Simulation summary

* Hf2RuAl3 [P63/mmc]: rMS-RPBEl (remark: doubtful: it includes the strain energy of another functional's geometry) energy of formation -0.59 eV per atom
* Sn4S5Te3 [P3m1]: HSE06+D3(BJ) (remark: doubtful: it includes the strain energy of another functional's geometry) energy of formation -0.35 eV per atom
* CsMoTeO6 [P312]: r²SCAN energy of formation -1.73 eV per atom
* Ti3Co2Cu3 [P-62m]: r²SCAN energy of formation -0.17 eV per atom
* Ag2MnCl4 [I-4]: PBEsol energy of formation -0.65 eV per atom
* RuCo2Si4 [R-3m]: HSE06 energy of formation -0.24 eV per atom
* PdCoIn4 [P4/mmm]: PET-OMat-S (machine-learned potential) energy of formation -0.15 eV per atom
* BaHgAsF [P4/nmm]: PET-MAD-S 1.6 (machine-learned potential) energy of formation -1.90 eV per atom
* Pb2SeS [P4/mmm]: r2SCAN+rVV10 energy of formation -0.69 eV per atom
* Pt2CuAgGa4 [Pm]: PBEsol energy of formation -0.35 eV per atom
* Ta6IrRh [Pm-3]: PBEsol energy of formation -0.40 eV per atom
* CaTiN2O8 [C2/m]: r²SCAN energy of formation -1.29 eV per atom
* SnZrBr6 [C2/m]: LDA energy of formation -1.46 eV per atom
* Zr2PtPd [P21/m]: PBEsol energy of formation -0.90 eV per atom
* MgHg3S2TeSe [Pm]: r²SCAN (remark: doubtful) energy of formation -0.47 eV per atom
* LaYO3 [R-3], R-3 order with 50% unlike pairs: WC (remark: doubtful: it includes the strain energy of another functional's geometry) energy of formation -3.57 eV per atom
* Co3P2O8 [P-1]: LDA (remark: doubtful: it includes the strain energy of another functional's geometry) energy of formation -1.70 eV per atom
* LiNi2Al [P4/mmm]: RPA@r2SCAN energy of formation -0.30 eV per atom
* NbCo3Ge2 [P63/mmc]: MS2 (remark: doubtful: it includes the strain energy of another functional's geometry) energy of formation -0.39 eV per atom
* Li2NbVS4 [P-6m2]: PET-OMat-S (machine-learned potential) energy of formation -1.24 eV per atom
* Ti4ReSe8 [C2/m]: PBEsol energy of formation -0.98 eV per atom
* NiCo3Ag3Cu [P-4m2]: LDA (remark: doubtful: it includes the strain energy of another functional's geometry) energy of formation 0.35 eV per atom
* TaCr2 [P63/mmc]: LDA (remark: doubtful: it includes the strain energy of another functional's geometry) energy of formation -0.07 eV per atom [observed: TaCr2 (phase not stated): formation enthalpy = -27 kJ/mol]
* Ti3Mo2Ru5 [P4/mmm]: PBEsol energy of formation -0.35 eV per atom